Task: estimate the r²SCAN result for a Zn atom (bonded to 4 O at 1.97 to 2.03 Å) in amorphous InGaZnO4 of low density (4.75 g/cm³) (defect-free, quenched sample 4) (remark: such values missed their lab check; a learned potential made the glass; the sign means little, as η is near 1).
Answer: quadrupole coupling C_Q of ⁶⁷Zn 18.8 MHz and field-gradient asymmetry η 0.99

Task: estimate the r²SCAN+rVV10 result for o-Hf0.25Zr0.75O2 (Pca2₁, polar) with 1.56% of O sites vacant and uncompensated (fully relaxed Zr24Hf8O63 supercell, one special quasi-random structure).
Answer: volume per cation site 33.63 Å³ and mean polar displacement of the anions from their fluorite sites 0.297 Å